Computed values

F on O's site in amorphous In-Ga-Zn oxide (In:Ga:Zn = 4:1:1) (mean over sites) was studied in HSE06 + transition-state theory with r2SCAN prefactors (remark: a learned potential made the glass; not checked against measurements; a lower hop is often missed; one hop doesn't show how mobile it is), where its log10 of the lowest-barrier hop's rate per second (charge +1, F moves to another place, at 100 °C) equals -8.8, its log10 of the lowest-barrier hop's rate per second (charge +1, F moves to another place, at 250 °C) equals -2.5 and its log10 of the lowest-barrier hop's rate per second (charge +1, F moves to another place, at 400 °C) equals 1.0.

Within HISS + transition-state theory with r2SCAN prefactors, one H atom captured by and sitting in an O vacancy of amorphous SnO2 (average over sites) (remark: a learned potential made the glass; not checked against measurements; in r2SCAN it would probably ionise first at some sites) is found to have a log10 of the lowest-barrier hop's rate per second (charge +1, H moves among the metals, at 100 °C) of -9.8, a log10 of the lowest-barrier hop's rate per second (charge +1, H moves among the metals, at 250 °C) of -3.1 and a log10 of the lowest-barrier hop's rate per second (charge +1, H moves among the metals, at 400 °C) of 0.5.

interstitial O in amorphous Ga-Zn oxide (Ga:Zn = 5:1) (mean over sites) was studied in HSE06 + transition-state theory with r2SCAN prefactors (remark: a learned potential made the glass; not checked against measurements; it may sooner change its charge at most sites; a lower hop is often missed), where its log10 of the lowest-barrier hop's rate per second (charge 0, the O-O bond passes to another pair of O, at 100 °C) equals -5.7, its log10 of the lowest-barrier hop's rate per second (charge 0, the O-O bond passes to another pair of O, at 250 °C) equals -0.3 and its log10 of the lowest-barrier hop's rate per second (charge 0, the O-O bond passes to another pair of O, at 400 °C) equals 2.7.

an O vacancy holding one H in amorphous In-Ga-Zn oxide (In:Ga:Zn = 3:1:2) (mean over sites) was studied in DD-PBE0 + transition-state theory with r2SCAN prefactors (remark: a learned potential made the glass; not checked against measurements; in r2SCAN it would probably ionise first at some sites), where its log10 of the lowest-barrier hop's rate per second (charge +1, H moves among the metals, at 100 °C) equals -8.0, its log10 of the lowest-barrier hop's rate per second (charge +1, H moves among the metals, at 250 °C) equals -2.1 and its log10 of the lowest-barrier hop's rate per second (charge +1, H moves among the metals, at 400 °C) equals 1.2.

Within HISS + transition-state theory with r2SCAN prefactors, H interstitial in amorphous In-Ga-O (In:Ga = 1:5) (average over sites) (remark: a learned potential made the glass; not checked against measurements; leaves out hops that are too fast for the theory, which lowers the mean) is found to have a log10 of the lowest-barrier hop's rate per second (charge +1, the proton moves to another O, at 100 °C) of 2.3.

Within HSE06 (relaxed in HSE06) + transition-state theory with r2SCAN prefactors, a-In-Ga-Zn-O (In:Ga:Zn = 2:3:1) containing an O_i defect (average over sites) (remark: a learned potential made the glass; not checked against measurements; it may sooner change its charge at some sites; a lower hop is often missed) is found to have a log10 of the lowest-barrier hop's rate per second (charge -2, the spare oxide ion moves on, at 100 °C) of 1.4, a log10 of the lowest-barrier hop's rate per second (charge -2, the spare oxide ion moves on, at 250 °C) of 4.6 and a log10 of the lowest-barrier hop's rate per second (charge -2, the spare oxide ion moves on, at 400 °C) of 6.5.

Within r2SCAN + transition-state theory, interstitial O in amorphous In-Ga-Zn oxide (In:Ga:Zn = 10:1:1) (mean over sites) (remark: a learned potential made the glass; not checked against measurements; it may sooner change its charge at most sites; a lower hop is often missed) is found to have a log10 of the lowest-barrier hop's rate per second (charge 0, the O-O bond passes to another pair of O, at 100 °C) of -0.6, a log10 of the lowest-barrier hop's rate per second (charge 0, the O-O bond passes to another pair of O, at 250 °C) of 3.3 and a log10 of the lowest-barrier hop's rate per second (charge 0, the O-O bond passes to another pair of O, at 400 °C) of 5.5.

Within DD-PBE0 + transition-state theory with r2SCAN prefactors, hydrogen interstitial (H_i) in amorphous In2O3 (average over sites) (remark: a learned potential made the glass; not checked against measurements; in r2SCAN it would probably ionise first at some sites; a larger cell would probably lower r2SCAN's barrier at some sites) is found to have a log10 of the lowest-barrier hop's rate per second (charge -1, H moves among the metals, at 100 °C) of 3.4, a log10 of the lowest-barrier hop's rate per second (charge -1, H moves among the metals, at 250 °C) of 6.2 and a log10 of the lowest-barrier hop's rate per second (charge -1, H moves among the metals, at 400 °C) of 7.7.

Within DD-PBE0 + transition-state theory with r2SCAN prefactors, O-vacancy defect in a-In-Ga-Mg-O of metal composition In:Ga:Mg = 1:1:1 (atomic) (average over sites) (remark: a learned potential made the glass; not checked against measurements) is found to have a log10 of the lowest-barrier hop's rate per second (charge +2, the vacancy moves, at 100 °C) of 4.3, a log10 of the lowest-barrier hop's rate per second (charge +2, the vacancy moves, at 250 °C) of 6.8 and a log10 of the lowest-barrier hop's rate per second (charge +2, the vacancy moves, at 400 °C) of 8.2.

oxygen vacancy in amorphous Ga–Zn–O (Ga:Zn = 1:5) (average over sites) was studied in HISS + transition-state theory with r2SCAN prefactors (remark: a learned potential made the glass; not checked against measurements; in r2SCAN it would probably ionise first at most sites; a larger cell would probably lower r2SCAN's barrier at most sites), where its log10 of the lowest-barrier hop's rate per second (charge 0, the vacancy moves, at 100 °C) equals -12.2 and its log10 of the lowest-barrier hop's rate per second (charge 0, the vacancy moves, at 400 °C) equals -0.6.

Within r2SCAN + transition-state theory, H interstitial in amorphous In-Nb-O (In:Nb = 5:1) (average over sites) (remark: a learned potential made the glass; not checked against measurements; only 4 of 12 sites gave a value; in r2SCAN it would probably ionise first at some sites) is found to have a log10 of the lowest-barrier hop's rate per second (charge -1, from H on metal to a hydroxyl, at 100 °C) of 1.3, a log10 of the lowest-barrier hop's rate per second (charge -1, from H on metal to a hydroxyl, at 250 °C) of 4.7 and a log10 of the lowest-barrier hop's rate per second (charge -1, from H on metal to a hydroxyl, at 400 °C) of 6.7.

a V_O filled by one H in amorphous In-W-O, In:W = 5:1 (average over sites) was studied in HSE06 (relaxed in HSE06) + transition-state theory with r2SCAN prefactors (remark: a learned potential made the glass; not checked against measurements; in r2SCAN it would probably ionise first at some sites), where its log10 of the lowest-barrier hop's rate per second (charge +1, H moves among the metals, at 100 °C) equals -3.4, its log10 of the lowest-barrier hop's rate per second (charge +1, H moves among the metals, at 250 °C) equals 1.4 and its log10 of the lowest-barrier hop's rate per second (charge +1, H moves among the metals, at 400 °C) equals 4.1.

Within DD-PBE0 + transition-state theory with r2SCAN prefactors, fluorine substituting for oxygen in amorphous InGaZnO4 (average over sites) (remark: a learned potential made the glass; not checked against measurements; a lower hop is often missed; one hop doesn't show how mobile it is) is found to have a log10 of the lowest-barrier hop's rate per second (charge +1, F moves to another place, at 100 °C) of -11.2, a log10 of the lowest-barrier hop's rate per second (charge +1, F moves to another place, at 250 °C) of -4.1 and a log10 of the lowest-barrier hop's rate per second (charge +1, F moves to another place, at 400 °C) of -0.2.

O interstitial in amorphous In-Zn-O (In:Zn = 5:1) (average over sites) was studied in r2SCAN + transition-state theory (remark: a learned potential made the glass; not checked against measurements; it may sooner change its charge at most sites; a lower hop is often missed), where its log10 of the lowest-barrier hop's rate per second (charge 0, the O-O bond passes to another pair of O, at 100 °C) equals -1.1, its log10 of the lowest-barrier hop's rate per second (charge 0, the O-O bond passes to another pair of O, at 250 °C) equals 3.0 and its log10 of the lowest-barrier hop's rate per second (charge 0, the O-O bond passes to another pair of O, at 400 °C) equals 5.3.

oxygen vacancy in amorphous In–Ge–O (In:Ge = 5:1) (average over sites) was studied in HSE06 (relaxed in HSE06) + transition-state theory with r2SCAN prefactors (remark: a learned potential made the glass; not checked against measurements; leaves out hops that are too fast for the theory, which lowers the mean), where its log10 of the lowest-barrier hop's rate per second (charge +2, the vacancy moves, at 100 °C) equals 4.2, its log10 of the lowest-barrier hop's rate per second (charge +2, the vacancy moves, at 250 °C) equals 6.7 and its log10 of the lowest-barrier hop's rate per second (charge +2, the vacancy moves, at 400 °C) equals 8.1.

a V_O filled by one H in amorphous In-Si-O, In:Si = 5:1 (average over sites) was studied in DD-PBE0 + transition-state theory with r2SCAN prefactors (remark: a learned potential made the glass; not checked against measurements; in r2SCAN it would probably ionise first at some sites), where its log10 of the lowest-barrier hop's rate per second (charge +1, H moves among the metals, at 100 °C) equals -5.1, its log10 of the lowest-barrier hop's rate per second (charge +1, H moves among the metals, at 250 °C) equals 0.1 and its log10 of the lowest-barrier hop's rate per second (charge +1, H moves among the metals, at 400 °C) equals 3.1.